Calculations on orthorhombic CoO6Pt3 (Cmmm) with vdW-DF2 (remark: not the ground state) yield a computed E_gap of 0.00 eV.
Calculations on tetragonal Br2ClILi4 (I-4) with TASK yield a computed E_gap of 7.42 eV.
With r2SCAN+SOC, we obtain for orthorhombic Cu3Ir (Pmmm) a computed E_gap of 0.00 eV.
With PBEsol, we obtain for orthorhombic AlAsBSb (Pmm2) (+1% (001) biaxial strain) a computed E_gap of 0.00 eV.
With PBE0, we obtain for orthorhombic AgCl3Na2 (Immm) (+1% (001) biaxial strain) a computed E_gap of 4.71 eV.
Calculations on tetragonal B2GaN2P (I-4m2) with PBEsol yield a computed E_gap of 0.77 eV.
With PBEsol, we obtain for rhombohedral BaCO3 (R32) (at the lattice parameters of SrCO3) a computed E_gap of 4.71 eV.
With LDA, we obtain for 2H-CSi (P6_3mc) a computed E_gap of 2.13 eV. In experiments on it, the band gap is 3.3 eV (2H, indirect).
With HSE03, we obtain for trigonal CGeSn6 (P3m1) (-1.2% (0001) biaxial strain) a computed E_gap of 0.00 eV.
Calculations on tetragonal Ag5ScSi (P4/mmm) (at the lattice parameters of ScPt5Si) with r²SCAN yield a computed E_gap of 0.00 eV.
Calculations on orthorhombic Ba2BiIn6Sb (Amm2) with BLYP yield a computed E_gap of 0.00 eV.
With LDA, we obtain for triclinic BrCdI3Zn (P1) a computed E_gap of 2.26 eV.